Computed values

Si (silicon), pair made of substitutional Zn and F in an interstitial position, net spin 2 μB at charge +1 and 1 μB at charge 0
functional: DD-r2SCAN
remark: the spin is unsure; such values missed their lab check
effective phonon energy (charge +1, along the +1/0 configuration coordinate): 13 meV
relaxation energy (charge 0, from the geometry of charge +1): 0.17 eV
Huang Rhys factor (charge 0, from the geometry of charge +1): 11
effective phonon energy (charge 0, along the +1/0 configuration coordinate): 15 meV

GaN (10-10) slab with every top Ga bonded to one NH2 and every top N to one H, plus 4.1 adsorbed HCl per nm², 0.99 nm² cell
functional: r2SCAN+rVV10
number of broken back bonds in the cell: 0

AlN (aluminum nitride), pair made of a Si substitutional on Al and a N monovacancy, net spin 1 μB at charge -1 and 0 μB at charge -2, in a metastable form at charge -2
functional: DFT-HSE06
remark: one charge is never the lowest (negative U); such values missed their lab check
emission width at 0 K (hole capture at charge -2): 0.53 eV

interfacial Ni at coincident Mo(110)/TiN(001), most stable interstitial site, one solute atom per 0.84 nm², matched at 12:10 surface cells, rotated by 26.2°, TiN strained by -1.9% and -4.1%
functional: DFT-r2SCAN
remark: not checked against measurements; an idealized interface, with no sites tried inside the TiN
segregation energy from a substitutional site in bulk Mo (negative if bound): -1.75 eV